{"formula": "HfPtSi", "sg": "#62", "case": "point defect Sn_Si, 1 in 8", "xc": "r²SCAN", "theoretical energy gap between occupied and unoccupied states [eV]": 0.000}
{"formula": "MgCdHg6S8", "sg": "#111", "case": "point defect Se_S (next to 1 Cd and 3 Hg), 1 in 16", "xc": "PBEsol", "theoretical energy gap between occupied and unoccupied states [eV]": 0.046}
{"formula": "Rb2ZrCl4Br2", "sg": "#87", "case": "point defect Ta_Zr, 1 in 4", "xc": "SCAN0", "theoretical energy gap between occupied and unoccupied states [eV]": 2.700, "net spin magnetic moment per cell [Bohr magnetons]": 1, "highest spin moment of any atom [Bohr magnetons]": 0.745}
{"formula": "cubic AlN", "sg": "#216", "case": "point defect Co_Al, 3.7% Co", "xc": "DD-RSH-CAM", "theoretical energy gap between occupied and unoccupied states [eV]": 4.064, "net spin magnetic moment per cell [Bohr magnetons]": 4, "highest spin moment of any atom [Bohr magnetons]": 3.246}
{"formula": "GeSi2O6", "sg": "#15", "case": "germanium-site vanadium, 1 in 4", "xc": "DSH", "theoretical energy gap between occupied and unoccupied states [eV]": 7.622, "net spin magnetic moment per cell [Bohr magnetons]": 1, "highest spin moment of any atom [Bohr magnetons]": 0.982}
{"formula": "In2Te3", "sg": "#1", "case": "point defect Sn_In (4-fold site), 1 in 14", "xc": "HSE06+D3(BJ)", "theoretical energy gap between occupied and unoccupied states [eV]": 0.000}
{"formula": "Ga6N2P3As", "sg": "P3m1", "case": "Se substituting for As, 1 in 4", "xc": "r2SCAN+rVV10", "remark": "doubtful: the moment doesn't fit the electron count, so bands are partly filled on this k-mesh", "theoretical energy gap between occupied and unoccupied states [eV]": 0.000}
{"formula": "TaFe2Al", "sg": "#123", "xc": "HSE06", "theoretical energy gap between occupied and unoccupied states [eV]": 0.030}
{"formula": "HgZn3Se2Te2", "sg": "#156", "case": "point defect In_Zn (next to 4 Se), 1 in 12", "xc": "HSE06", "theoretical energy gap between occupied and unoccupied states [eV]": 0.000}
{"formula": "In2Ga5P3Sb4", "sg": "#160", "case": "point defect Ge_Sb (site 1 of 4), 25% Ge", "xc": "r²SCAN", "theoretical energy gap between occupied and unoccupied states [eV]": 0.000}
{"formula": "In2GaN3", "sg": "R3", "case": "neutral Ga vacancy (site 2 of 2), 24-atom cell", "xc": "PBEsol", "remark": "doubtful: the moment doesn't fit the electron count, so bands are partly filled on this k-mesh", "theoretical energy gap between occupied and unoccupied states [eV]": 0.000}
{"formula": "WMoSSe2Te", "sg": "#156", "case": "point defect Sb_Se (site 2 of 4), 1 in 12", "xc": "rVV10", "theoretical energy gap between occupied and unoccupied states [eV]": 0.000}
{"formula": "ZnV2O4", "sg": "R3m", "case": "neutral O vacancy (site 4 of 4), 28-atom cell", "xc": "r²SCAN", "theoretical energy gap between occupied and unoccupied states [eV]": 0.000}
{"formula": "Sr3Bi2", "sg": "R-3", "xc": "HSE06", "theoretical energy gap between occupied and unoccupied states [eV]": 0.126}
{"formula": "Ge7Si5", "sg": "Pm", "case": "neutral Si interstitial, 24-atom cell", "xc": "MS-B86bl", "theoretical energy gap between occupied and unoccupied states [eV]": 0.000}
{"formula": "antifluorite Mg2Si", "case": "neutral point defect Mg_Si, 48-atom cell", "xc": "PBEsol", "remark": "doubtful: the moment doesn't fit the electron count, so bands are partly filled on this k-mesh", "theoretical energy gap between occupied and unoccupied states [eV]": 0.000}
{"formula": "Ag3AuSe2", "sg": "I4132", "case": "Bi substituting for Se, 1 in 8", "xc": "optB88-vdW", "theoretical energy gap between occupied and unoccupied states [eV]": 0.000}
{"formula": "Mg5P8", "sg": "#12", "case": "neutral point defect Mg_P (site 1 of 3), 26-atom cell", "xc": "LDA", "theoretical energy gap between occupied and unoccupied states [eV]": 0.000}
{"formula": "Ag6GeSO8", "sg": "#141", "case": "point defect W_Ag (5-fold site), 1 in 12", "xc": "HSE06", "remark": "doubtful: the run may have ended in a false, metastable or unconverged electronic or spin state", "theoretical energy gap between occupied and unoccupied states [eV]": 0.000}
{"formula": "Hf2TiS4Se2", "sg": "P-3m1", "xc": "vdW-DF2", "theoretical energy gap between occupied and unoccupied states [eV]": 0.083}
{"formula": "Pb6S2Se3Te", "sg": "P-1", "case": "neutral Se vacancy (site 2 of 2), 36-atom cell", "xc": "PBEsol", "theoretical energy gap between occupied and unoccupied states [eV]": 0.131, "theoretical largest eigenvalue gap in the neighborhood of the Fermi level [eV]": 0.266}
{"formula": "Zn5S4Te", "sg": "#82", "case": "neutral point defect H_i, 30-atom cell", "xc": "HSE06", "theoretical energy gap between occupied and unoccupied states [eV]": 1.361, "net spin magnetic moment per cell [Bohr magnetons]": 1, "highest spin moment of any atom [Bohr magnetons]": 0.417}
{"formula": "K2MgH4Cr2O10", "sg": "#2", "case": "chromium-site vanadium, 1 in 6", "xc": "DD-r2SCANH", "theoretical energy gap between occupied and unoccupied states [eV]": 4.810, "net spin magnetic moment per cell [Bohr magnetons]": 1, "highest spin moment of any atom [Bohr magnetons]": 0.793}
{"formula": "CaV2O5", "sg": "#59", "case": "point defect W_V, 1 in 8", "xc": "r²SCAN", "theoretical energy gap between occupied and unoccupied states [eV]": 0.000}
{"formula": "Cd3Hg2Te5", "sg": "#8", "case": "neutral point defect Cd_Hg, 30-atom cell", "xc": "PBEsol", "theoretical energy gap between occupied and unoccupied states [eV]": 0.106}
{"formula": "Sn2Sb2Te5", "sg": "#8", "xc": "PBEsol", "theoretical energy gap between occupied and unoccupied states [eV]": 0.000}
{"formula": "post-perovskite MgGeO3", "sg": "#63", "case": "point defect Co_Ge, 1 in 6", "xc": "SOGGA11", "theoretical energy gap between occupied and unoccupied states [eV]": 0.059}
{"formula": "Ga5Al3As2Sb6", "sg": "#6", "case": "point defect Se_As (next to 2 Al and 2 Ga), 1 in 4", "xc": "HSE06", "theoretical energy gap between occupied and unoccupied states [eV]": 0.000}
{"formula": "SnGeSe2", "sg": "#156", "xc": "PBEsol", "theoretical energy gap between occupied and unoccupied states [eV]": 0.016}
{"formula": "Sn2PtS2Se4", "sg": "#156", "case": "neutral point defect v_Se (site 4 of 4), 36-atom cell", "xc": "optB88-vdW", "theoretical energy gap between occupied and unoccupied states [eV]": 0.053}
{"formula": "In3AlAs2Sb2", "sg": "#160", "case": "point defect Ge_In (next to 1 As and 3 Sb), 1 in 12", "xc": "HSE06", "theoretical energy gap between occupied and unoccupied states [eV]": 0.000}
{"formula": "LN-type ZnSnO3", "case": "point defect Na_Sn, 12.5% Na", "xc": "HISS", "theoretical energy gap between occupied and unoccupied states [eV]": 2.605, "net spin magnetic moment per cell [Bohr magnetons]": 3, "highest spin moment of any atom [Bohr magnetons]": 0.824}